Simulation summary

In$_{3}$AlGa$_{2}$N$_{5}$As in Cm by WC => electronic density of states near the Fermi level (within about 0.4 eV) 0.083 states/eV per atom
Ni$_{5}$In$_{3}$ in Cmmm by r²SCAN (remark: doubtful: the average over energy may be far from the value at the Fermi level itself, and can even change the other way) => electronic density of states near the Fermi level (within about 0.4 eV) 0.555 states/eV per atom
MgZr$_{3}$Pd$_{12}$ in P4/mmm, neutral Pd vacancy defect (Vac$_{\mathrm{Pd}}$) (site 2 of 5), 32-atom simulation cell by r²SCAN => electronic density of states near the Fermi level (within about 0.4 eV) 0.332 states/eV per atom
La$_{2}$PtPd$_{5}$ in Pbam, neutral antisite La on the Pd sublattice (La$_{\mathrm{Pd}}$) (site 1 of 3), 32-atom simulation cell by HSE06 => electronic density of states near the Fermi level (within about 0.4 eV) 0.214 states/eV per atom
infinite-layer CaCuO$_{2}$, substitutional Ni on the Cu site (Ni$_{\mathrm{Cu}}$), 1/8 substitution by LDA (remark: doubtful) => electronic density of states near the Fermi level (within about 0.4 eV) 0.384 states/eV per atom
La$_{2}$CoPdC in P4/mmm by mBEEF => electronic density of states near the Fermi level (within about 0.4 eV) 0.485 states/eV per atom
Ca$_{10}$PbSb$_{5}$ in C2/m, closely spaced impurity pair by LDA (remark: doubtful: the average over energy may be far from the value at the Fermi level itself, and can even change the other way) => electronic density of states near the Fermi level (within about 0.4 eV) 0.312 states/eV per atom
Zr$_{4}$ZnN$_{3}$ in P6$_{3}$/mmc, neutral Zr vacancy defect (Vac$_{\mathrm{Zr}}$) (6-fold site), 48-atom simulation cell by PBEsol => electronic density of states near the Fermi level (within about 0.4 eV) 0.469 states/eV per atom